Simulation summary

| compound | space group | case | theory | remark | result |
|---|---|---|---|---|---|
| Nb<sub>5</sub>Si<sub>3</sub> | I4/mcm, no. 140 | - | r2SCAN+SOC | - | D(E) averaged from about 0.4 eV below to about 0.4 eV above E<sub>F</sub> 0.384 states/eV per atom |
| LaRhGa<sub>5</sub> | P4/mmm, no. 123 | neutral lanthanum self-interstitial, supercell of 28 atoms | HSE06 | - | D(E) averaged from about 0.4 eV below to about 0.4 eV above E<sub>F</sub> 0.331 states/eV per atom |
| Ti<sub>2</sub>CrIr | Fm-3m, no. 225 | iridium-site rhodium, substituted fraction x = 1/8 | PBEsol | - | D(E) averaged from about 0.4 eV below to about 0.4 eV above E<sub>F</sub> 0.898 states/eV per atom; spin polarisation near the Fermi level -34.18 %; net spin magnetization integrated over the cell 4.97 μB; maximum site-projected spin moment 0.782 μB |
| ZrNb<sub>3</sub>V<sub>8</sub> | P3m1, no. 156 | neutral missing niobium atom (next to 4 Nb and 12 V), supercell of 36 atoms | PBEsol | - | D(E) averaged from about 0.4 eV below to about 0.4 eV above E<sub>F</sub> 1.278 states/eV per atom |
| FeCoNi4S8 | I-4m2 | Bi substituting for S (next to 1 Co and 3 Ni), 1 in 16 | HISS+SOC | doubtful: the run may have ended in a false, metastable or unconverged electronic or spin state | D(E) averaged from about 0.4 eV below to about 0.4 eV above E<sub>F</sub> 0.289 states/eV per atom |
| ScMnCo2C | P2/m | neutral Sc vacancy, 30-atom cell | r2SCAN | - | D(E) averaged from about 0.4 eV below to about 0.4 eV above E<sub>F</sub> 0.511 states/eV per atom; spin polarisation near the Fermi level -0.56 %; net spin magnetization integrated over the cell 29.1 μB; maximum site-projected spin moment 2.970 μB |
| IrPtNi<sub>2</sub>Al<sub>4</sub> | Cm, no. 8 | - | PBEsol | - | D(E) averaged from about 0.4 eV below to about 0.4 eV above E<sub>F</sub> 0.435 states/eV per atom |
| Y3Se2 | R-3m | neutral Y vacancy (6-fold site), 35-atom cell | r2SCAN | - | D(E) averaged from about 0.4 eV below to about 0.4 eV above E<sub>F</sub> 0.803 states/eV per atom |
| MgAgCu | P4/nmm | Fe substituting for Cu, 1 in 8 | HSE06 | - | D(E) averaged from about 0.4 eV below to about 0.4 eV above E<sub>F</sub> 0.253 states/eV per atom; spin polarisation near the Fermi level -4.56 %; net spin magnetization integrated over the cell 2.857 μB; maximum site-projected spin moment 2.985 μB |
| NiAg<sub>5</sub>Cu<sub>6</sub>Sn<sub>4</sub> | Pm, no. 6 | neutral missing tin atom (next to 8 Ag and 4 Cu), supercell of 32 atoms | HSE06 | - | D(E) averaged from about 0.4 eV below to about 0.4 eV above E<sub>F</sub> 0.267 states/eV per atom |
| L12 Ni<sub>3</sub>Sn | Pm-3m, no. 221 | tin-site vanadium, substituted fraction x = 1/8 | r2SCAN | - | D(E) averaged from about 0.4 eV below to about 0.4 eV above E<sub>F</sub> 0.661 states/eV per atom |
| Sr<sub>4</sub>Au<sub>4</sub>BiSb | P4/m, no. 83 | - | HSEsol+SOC | - | D(E) averaged from about 0.4 eV below to about 0.4 eV above E<sub>F</sub> 0.411 states/eV per atom |